DFT results

Within RPBE//PBE0-D3(BJ), the gas-phase reaction CH3CH(CH3)OH → CH3CHCH2 + H2O (remark: the same calculation in ωB97M-V missed its lab check on main-group barriers) is found to have an activation enthalpy at 298 K (one step) of 228.2 kJ/mol.

Within LC-ωPBE-D3(BJ)/SMD//B3LYP-D4, the aqueous cleavage of the Al-O bond of Al(OH)2(H2O)-OSi(OH)3 (a cluster model of a silicate of Al) by HO2⁻ (keeping its O-O bond) (3 additional explicit H₂O, etchant at 1 mol L⁻¹, path starting with binding of the new group at the metal center) (remark: this method missed its lab check; includes the metal's uptake of water; the metal may hold too few waters; forms with a further bridge, which can be much lower, were left out) is found to have a Gibbs energy of the product complex relative to the separated reactants (25 °C) of -35.8 kJ/mol.